We ran B3LYP-D4/C-PCM on the second transition state in the aqueous cleavage of the Si-N bond of Si(NH2)2F-NHSiH3 (a cluster model of silicon nitride) by water (helped by NH4⁺) (3 further explicit waters, etchant at 1 mol/L, associative path; at this point: H transfer) and found that its distance between the central Si and the leaving N is 1.723 angstrom and its magnitude of the unstable-mode frequency is 1072 1/cm.
We ran r2SCAN on a Zn atom (neighbours O at 1.88 and 1.98 Å; H at 1.69 Å; nearest metal In at 2.66 Å; 1.69 Å from the defect) at an O vacancy holding one H (charge -1; as H on metal; the missing O was bonded to 2 In and 1 Zn; nearest metals Zn at 1.8 Å, In at 2.3 Å, In at 2.3 Å, Ga at 3.2 Å and Ga at 3.7 Å) in low-density a-InGaZnO4 model with ρ = 4.75 g·cm⁻³ (remark: not checked against measurements; a learned potential made the glass; metals trap two of the electrons, and in HSE06 such forms are almost never as stable as charge +1; without the cell's charged background, about 0.2 eV higher per unit of positive charge; with the core hole its sign may differ) and found that its initial-state zinc 1s core-electron binding energy minus its mean value in the film without defects is 1.01 eV and its Zn 1s binding energy shift without final-state effects, relative to the same atom in the absence of the defect is 0.47 eV.
When a Hf atom (in C6H18HfN3; bonded to 3 N, and to 2 O of the surface) of the adsorbed product of the step O-Hf(NEtMe)3* + NH3 → O-Hf(NH2)(NEtMe)2* + HNEtMe (earlier: Hf(NEtMe)4 binds at O-H and loses NEtMe as HNEtMe) on silanol-terminated SiO2 (α-cristobalite, (101) face) with 4.9 single ≡Si–OH sites per nm² (θ = 0.61 nm⁻²) is calculated with PBEsol ΔSCF on r2SCAN+rVV10 geometries (remark: not checked against measurements; the product may have lower forms; less sure for a transition metal in a compound), the Hf 4f7/2 binding energy minus that of Hf coordinated to 4 N in gas-phase TEMAHf is 0.87 eV.
When oxygen vacancy in amorphous In–Ga–Zn–O (In:Ga:Zn = 2:3:1) (174-atom model no. 7) is calculated with HISS (remark: a learned potential made the glass; not checked against measurements; a lower path may be missing), the effective long-range hopping barrier with the deepest site as energy zero, charge +2 is 1.61 eV.
We ran B2GP-PLYP-D3(BJ)//ωB97X-D3(BJ) on gas-phase negative ion formation via e⁻ + SeHI → SeI + H⁻ (remark: not checked against measurements) and found that its thermochemical reaction threshold ΔE(0 K) is 2.33 eV.
When an O atom (bonded to 3 In and 1 Zn; 2.61 Å from the defect) at an O vacancy (charge +2; the missing O was bonded to 2 In and 2 Zn; nearest metals Zn at 2.3 Å, In at 2.5 Å, In at 2.7 Å, Zn at 3.1 Å and Zn at 3.2 Å) in amorphous In-Zn oxide (In:Zn = 1:1) is calculated with r2SCAN (remark: not checked against measurements; a learned potential made the glass; without the cell's charged background, about 0.2 eV higher per unit of positive charge; with the core hole its sign may differ), the initial-state oxygen 1s core-electron binding energy minus its mean value in the film without defects is 0.32 eV and the O 1s binding energy shift without final-state effects, relative to the same atom in the absence of the defect is 0.22 eV.
When tetrakis(dimethylamido)hafnium adsorbed on a full inhibitor layer of pyrrole (bound by pyrrole → C4H4N* + ½ H2; 4.0 per nm²) on Cu(111) (clean surface) (slab cell with a surface area of 1.48 nm²) is calculated with transition-state theory on optB88-vdW//r2SCAN+rVV10 (remark: not checked against measurements; with estimated vibrations), the Arrhenius activation energy for molecular desorption (250 °C) is 0.95 eV, the log10[k_des,mol (s⁻¹)] at 150 °C is 7.8, the log10[k_des,mol (s⁻¹)] at 250 °C is 10.0 and the log10[k_des,mol (s⁻¹)] at 350 °C is 11.4.
We ran PBEsol on tetragonal (P42/nmc) HfO2 doped with 37.5 at.% Sn (cation basis) (fully relaxed, single Hf20Sn12O64 SQS) (remark: the same calculation in r2SCAN+rVV10 missed its lab check; the monoclinic phase is strongly distorted; the tetragonal cell is distorted, and is tetragonal only on average) and found that its total energy difference with respect to the monoclinic polymorph is 66.2 meV per formula unit.
When the reaction Ni(dmap)2* → Ni(CH3N(CH3)CH2C(CH3)O)(dmap)* + H* on Al/Ni-terminated NiAl(110) (dmap: 1-dimethylamino-2-propoxide) is calculated with harmonic transition-state theory on rev-vdW-DF2 (remark: this method missed its lab check on barriers), the log10 of the forward rate constant in s⁻¹ at 200 °C is 0.3, the log10 of the forward rate constant in s⁻¹ at 300 °C is 2.5, the log10 of the forward rate constant in s⁻¹ at 400 °C is 4.0, the log10(k_rev/s⁻¹) at 300 °C, per site at unit coverages is -3.0 and the common logarithm of the reaction probability per molecule striking the surface from the gas at 300 °C is 0.0.
When the reaction Ru(CH2CHCHCH2)(PhEt)* + O* → Ru(cyclo[C(CHCH3)CHCHCHCHCH])(CH2CHCHCH2)* + OH* on Ru(0001) (PhEt: ethylbenzene) is calculated with rev-vdW-DF2 (remark: this method puts whole depositions too far uphill), the reaction energy with each species adsorbed separately is -0.49 eV.
When the gas-phase reaction PtCl2(cod) → PtCl(cod) + Cl (cod: 1,5-cyclooctadiene) is calculated with a collision-limit estimate on ωB97M-V//PBE0-D3(BJ) (remark: not checked against measurements), the upper bound on log10(k∞/s⁻¹) at 200 °C is -21.0, the upper bound on log10(k∞/s⁻¹) at 300 °C is -14.2 and the upper bound on log10(k∞/s⁻¹) at 400 °C is -9.5.
When gaseous RhCp(CO)(PMe3)⁺ (doublet, cation of: carbonyl(cyclopentadienyl)(trimethylphosphine)rhodium) is calculated with ωB97X-D3(BJ), the integrated spin density on the CO ligand (Hirshfeld partitioning) is 0.06 and the Hirshfeld ρ_spin(PMe3) is 0.05.
When a ferroelectric Pca2_1 Hf0.5Zr0.5O2(001) film sandwiched between W(110) electrodes under short-circuit conditions (abrupt-interface single-domain slab with 8 cation planes, ordered cation arrangement, film lattice imposed in plane on bcc W, zero of polarization at cubic fluorite, 1/2 O inserted at the top interface per topmost cation, P toward the top electrode) is calculated with LDA on r2SCAN+rVV10 geometries (remark: not checked against measurements), the out-of-plane electric field in the film (negative when opposite to the polarization) is -0.6 MV/cm.
When the reaction [C6H6N]* + MoO2Cl2 → Cl* + [C6H6N]MoO2Cl at a full inhibitor layer of aniline (bound by aniline + OH* → C6H6N* + H2O; 4.2 per nm²) on OH-terminated amorphous HfO2 (6.7 OH nm⁻²) (slab cell with a surface area of 1.19 nm²) is calculated with r2SCAN+rVV10 (remark: an unconfirmed saddle; one patch of a glass that a learned potential made), the Bader partial charge on the reacting Hf atom in the transition-state structure is 2.69 e, the Bader partial charge on the reacting N atom in the transition-state structure is -1.22 e, the Bader partial charge on the reacting Mo atom in the transition-state structure is 2.49 e and the Bader partial charge on the reacting Cl atom in the transition-state structure is -0.60 e.
When Hf2Al3 in Fdd2 (r2SCAN structure, axes c < a < b) is calculated with HSE06, the average Fermi velocity is 5.30 ×10⁵ m/s.
When an O atom (neighbours Ga at 1.82 Å (which has 4 O), Zn at 1.90 Å (4 O), Ga at 2.06 Å (5 O)) in amorphous In-Ga-Zn oxide (In:Ga:Zn = 1:3:6) (defect-free, quenched sample 3, 1 eV broadening, energy scale calibrated to ZnO's measured peak) is calculated with LAK with a full core hole on r2SCAN geometries (remark: such values missed their lab check; a learned potential made the glass), the O K-edge XANES peak energy (peak 5 of 5) is 544.0 eV.